Calculated properties

1. ferroelectric LiNbO3 (R3c), Bi(Nb): DD-RSH-CAM lower end of the stable charge-state range -2 e
2. elementary step Si2H6* → SiH3SiH2* + H* on the Ni/Si-terminated NiSi(111) surface precovered by 0.6 iPr-dad nm⁻², 1.54 nm² cell, iPr-dad: 1,4-diisopropyl-1,4-diazabutadiene: r²SCAN+rVV10//rev-vdW-DF2 (remark: the same calculation in rev-vdW-DF2 missed its lab check on clean surfaces' barriers) reverse barrier height, Eb,rev, from products at infinite separation on the surface 1.43 eV, apparent activation barrier, referenced to the gas-phase reactant -0.57 eV
3. 4H-SiC (P63mc), (Be(Si)–B(Si)) defect complex, most stable configuration of each charge state: DD-r²SCAN (remark: not checked against measurements) acceptor ionization energy (0/-1) 0.45 eV, pressure coefficient of the energy separation from the VBM up to the (0/-1) level 0 meV/GPa, shift per unit pressure of the (0/-1) trap depth measured from the conduction band edge, EC − ET 3 meV/GPa
4. α-quartz SiO2(10-10) with 7.6 vicinal silanols per nm², after adsorbing 0.8 HCl per nm², surface unit cell of 1.31 nm²: r²SCAN+rVV10 mean Bader charge of added Cl bonded to 1 H -0.44 e, mean Cl-H bond length for added Cl bonded to 1 H 1.335 Å
5. tetragonal GeO2, (V(O)–F(O)) defect complex, charge 0, spin 1/2, about C2v symmetry, nucleus: O with 3 Ge at 1.88 to 1.89 Å, 4.37 Å from the atom with the most spin, mean of 4 alike: DD-PBE0 on HSE06 geometries ¹⁷O A_iso -7.74 MHz, A_dip(¹⁷O) (A∥ = A_iso + 2A_dip) -0.82 MHz, ¹⁷O quadrupolar coupling constant CQ 7.82 MHz, local spin population from Voronoi analysis 0.005 electrons
6. HfO2:Sc (Pca2₁, 6.25% cation-site substitution, 1.56% of O sites vacant for charge balance), uniform cation-plane-crossing switching path through Pbcm (oxygen crosses), (001) film, ε_biax = +2%, one quasirandom Hf30Sc2O63 cell: HSE06 on r²SCAN+rVV10 geometries calculated E_gap (at the transition state) 4.77 eV
7. diamond cubic Si, (V(Si)–Bi(Si)) defect complex, charge +1, spin 1, about Cs symmetry, nucleus: Si with 4 Si at 2.35 to 2.36 Å, 5.89 Å from the atom with the most spin, mean of 2 alike: r²SCAN on HSE06 geometries (remark: the ground state is unsure; the isotropic part lacks core polarization) Fermi-contact hyperfine coupling a for silicon-29 -5.77 MHz, axial spin-dipolar term b of the ²⁹Si A-tensor (A∥ = a_iso + 2b) -0.90 MHz
8. amorphous In-Zn-O with In:Zn = 2:1, O atom (neighbours In at 2.13 Å (which has 5 O), In at 2.14 Å (5 O), In at 2.14 Å (5 O), In at 2.38 Å (6 O)), defect-free, quenched sample 7, rearranged to a lower-energy structure, broadened by 1 eV, energy axis aligned to the experimental ZnO peak: r²SCAN with half a core hole (remark: not checked against measurements; a learned potential made the glass) O K-edge absorption cross section at the 1st of 3 peaks 1.24 Mb, cross section at the 2nd of 3 maxima in the O K-edge NEXAFS 0.93 Mb, O K-edge XANES intensity at the top of peak 3 of 3 (as a cross section) 0.41 Mb
9. N2H4* → NH2NH* + H* step on the (0001) facet of Ru precovered with 1.3 DMBD per nm², 1.59 nm² cell, dmbd: 2,3-dimethylbutadiene: rev-vdW-DF2 (remark: this method missed its lab check on clean surfaces' barriers; any barrier to entering the layer is left out) apparent activation barrier, referenced to the gas-phase reactant -0.62 eV
10. formation of VOCl2 and SiCl4 from VOCl3 and SiCl3 via gas-phase abstraction: PBE0-D3(BJ)//ωB97X-D3(BJ) (remark: the same calculation in ωB97M-V missed its lab check on transition metals' reaction enthalpies) reaction enthalpy ΔHr (298 K) -138.0 kJ/mol
11. wurtzite AlN (P63mc), Mn on Al's site, charge +1, spin 3/2, about Cs symmetry, nucleus: Al with 4 N at 1.87 to 1.94 Å, 3.11 Å from the atom with the most spin, mean of 2 alike: r²SCAN on HSE06 geometries e²qQ/h of ²⁷Al 4.33 MHz, local spin population from Voronoi analysis 0.009 electrons
12. amorphous phase of In-Ga-Zn-O with 3:1:1 cation stoichiometry, O atom (bonded to 1 In, 1 Ga and 2 Zn; 2.79 Å from the defect) at an O vacancy holding one H (charge -1; as H on metal; the missing O was bonded to 3 In and 1 Ga; nearest metals Ga at 1.6 Å, In at 1.8 Å, In at 2.3 Å, In at 2.7 Å and In at 3.4 Å): r2SCAN meta-GGA (remark: such values missed their lab check; a learned potential made the glass; metals trap two of the electrons, and in HSE06 such forms are almost never as stable as charge +1) electric quadrupole coupling constant C_Q of the O-17 nucleus -2.47 MHz, EFG asymmetry parameter η 0.16